When single Fe atom on free-standing ML 1T-SnS2 with a top-bottom S vacancy pair at the shortest possible separation is calculated with HSE06+rVV10 on r²SCAN+rVV10 geometries (remark: not checked against measurements; assumes that the spin changes freely), the barrier to pass through the sheet from where it lands is 1.05 eV. When the gas-phase ion-pair formation e⁻ + Ru(CO)5 → Ru(CO)4⁻ + CO⁺ + e⁻ is calculated with ωB97M-V//ωB97X-D3(BJ) (remark: not checked against measurements; far from the other functionals), the thermochemical threshold energy at 0 K is 13.80 eV. We ran transition-state theory on optB88-vdW//r²SCAN+rVV10 on the reaction [C4H9O3P]H* + Ru(EtCp)2 → [C4H9O3P]Ru(EtCp)* + EtCpH (Ru(EtCp)2 = bis(ethylcyclopentadienyl)ruthenium) at a full inhibitor layer of butylphosphonic acid (bound by BuPO3H2 → PC4H10O3* + ½ H2; 5.6 per nm²), less one molecule per cell, on bare TiN(100) (1.78 nm² cell, gas at 10 Pa) (remark: not checked against measurements; from a constrained structure, not a true saddle; the final products' energy is unknown; with estimated vibrations) and found that its log10 of the net rate per site in s⁻¹, ignoring competing reactions (150 °C) is -70.5, its log10 of the net rate per site in s⁻¹, ignoring competing reactions (250 °C) is -57.2 and its log10 of the net rate per site in s⁻¹, ignoring competing reactions (350 °C) is -48.1. We ran r²SCAN-D4//ωB97X-D3(BJ) on gaseous PHEt (name: ethylhydridophosphorus) (remark: not checked against measurements) and found that its vertical ionization energy is 8.91 eV, its adiabatic ionization energy (the cation is rearranged) is 7.99 eV, its vertical electron affinity is 0.73 eV, its adiabatic electron affinity is 0.87 eV and its anion vertical detachment energy is 0.87 eV. We ran HISS on interstitial Mo (Mo_i) in 4H-carborundum (net magnetization 3 μB (q = +3), 2 μB (q = +2)) (remark: the spin is unsure; such values missed their lab check) and found that its vertical emission energy if radiative (electron capture at charge +3) is 2.69 eV, its vertical photoionization energy (electron release from charge +2) is 3.44 eV, its vertical emission energy if radiative (hole capture at charge +2) is 0.24 eV and its vertical photoionization energy (hole release from charge +3) is 0.99 eV. We ran PBEsol ΔSCF on r²SCAN+rVV10 geometries on a surface Ta atom (bonded to 6 C; 2.3 Å below the surface's top heavy atom; one of 13 alike) of pristine TaC(100) (remark: its lab check passed, but had no case like this; its calibration, in a metal, may not carry over) and found that its core-level Ta 4f7/2 binding energy (from the Fermi level, calibrated to one measured line) is 23.30 eV. When monoclinic ZrO2, space group P21/c, doped with scandium (6.25% of cation sites) and containing 1.56% compensating oxygen vacancies (Zr30Sc2O63 SQS supercell, one configuration, matched to the polar phase's (111) plane at +2% biaxial strain, own lowest-energy orientation) is calculated with HSE06 on r²SCAN+rVV10 geometries (remark: not checked against measurements), the calculated band gap (counting any defect levels) is 5.01 eV. When a Ga atom (bonded to 5 O at 1.84 to 2.12 Å) in InGaZnO4 (amorphous, quench rate = 3 K/ps) (defect-free, melt-quenched sample 1) is calculated with LAK on r²SCAN geometries (remark: such values missed their lab check; a learned potential made the glass), the quadrupole coupling C_Q of ⁷¹Ga is -13.2 MHz. We ran optB88-vdW//rev-vdW-DF2 on SiCl2N(C(CH3)(NCH3))(CH3)* → SiClN(C(CH3)(NCH3))(CH3)* + Cl* on the Si-terminated IrSi(011) surface (b < a < c) (remark: not checked against measurements) and found that its reaction energy (each species adsorbed separately) is -0.69 eV. We ran PBE0-D3(BJ) on the gas-phase reaction Co(acac)(CO)2 + H2 → CoH(CO)2 + Hacac (acac: acetylacetonato) (remark: not checked against measurements; a ground state's spin is unsure) and found that its reaction enthalpy at 298 K is 157.1 kJ/mol and its reaction entropy at 298 K and 1 bar is 75 J/(mol K). We ran r²SCAN-D4/SMD//B3LYP-D4 with no outer waters on the aqueous conversion of [Zr(C3H2O4)2(H2O)4] (square antiprismatic, singlet, ligand bound by 4 carboxyl O) to [Zr(C3H2O4)2(H2O)3] (capped trigonal prismatic, singlet, ligand bound by 4 carboxyl O) (balanced by liquid water; ligand, in any protonation state: malonate) (remark: not checked against measurements) and found that its standard Gibbs energy change at 25 °C is -4.2 kJ/mol. We ran r²SCAN ΔSCF on a Zn atom (neighbours O at 2.04, 2.06, 2.06, 2.15 and 2.17 Å; nearest metal Zn at 2.66 Å) in amorphous oxide of In and Zn in the atomic ratio 1:3 (defect-free, melt-quenched sample 3) (remark: not checked against measurements; a learned potential made the glass) and found that its core-level Zn 2p binding-energy shift (relative to its element's mean in the defect-free film) is 0.20 eV.